Mg₂S₄Sn (Pnma, #62) by r2SCAN -> average volume per atom 21.8 A^3/atom